[r2SCAN meta-GGA] monoclinic ScPd₆Ga₂ intermetallic in C2/m, #12: density of states at the Fermi level = 0.39 per eV per atom
[r2SCAN+U] CuV6O15 in P-1: density of states at the Fermi level = 0.21 per eV per atom
[r2SCAN meta-GGA] orthorhombic scandium molybdenum silicide (Sc₂Mo₃Si₄) in Pnma, #62: density of states at the Fermi level = 0.26 per eV per atom
[r2SCAN meta-GGA] rhombohedral Sc₄PtCu₂Zn intermetallic in R-3m, #166: density of states at the Fermi level = 0.53 per eV per atom
[r2SCAN meta-GGA] tetragonal Y₃NiRh₂ intermetallic in P4/mmm, #123: density of states at the Fermi level = 0.53 per eV per atom
[r2SCAN meta-GGA] trigonal potassium cerium tantalum oxide (K₃CeTa₂O₉) in P-3m1, #164: density of states at the Fermi level = 0.35 per eV per atom
[r2SCAN meta-GGA] cubic Co₄RhPd intermetallic in F-43m, #216: density of states at the Fermi level = 0.91 per eV per atom
[r2SCAN meta-GGA] orthorhombic YPd₃Au₂ intermetallic in Cmmm, #65: density of states at the Fermi level = 0.29 per eV per atom
[r2SCAN meta-GGA] tetragonal Ti₂CrGa intermetallic in P4/mmm, #123: density of states at the Fermi level = 0.39 per eV per atom
[r2SCAN meta-GGA] orthorhombic titanium iridium silicide (Ti₂Ir₅Si) in Pbam, #55: density of states at the Fermi level = 0.27 per eV per atom
[r2SCAN meta-GGA] monoclinic Sc₂Pd₄Zn₃ intermetallic in C2/m, #12: density of states at the Fermi level = 0.35 per eV per atom
[r2SCAN meta-GGA] orthorhombic VFe₃Rh₄ intermetallic in Pmma, #51: density of states at the Fermi level = 0.79 per eV per atom
[r2SCAN meta-GGA] orthorhombic PdAg₂Au₄ intermetallic in Cmmm, #65: density of states at the Fermi level = 0.32 per eV per atom
[r2SCAN meta-GGA] tetragonal La₂Pd₂Zn intermetallic in P4/mbm, #127: density of states at the Fermi level = 0.57 per eV per atom
[r2SCAN meta-GGA] tetragonal Ru₂In₂Ga intermetallic in P4/mbm, #127: density of states at the Fermi level = 0.43 per eV per atom
[r2SCAN meta-GGA] cubic chromium gallium carbide (Cr₃GaC) in Pm-3m, #221: density of states at the Fermi level = 0.41 per eV per atom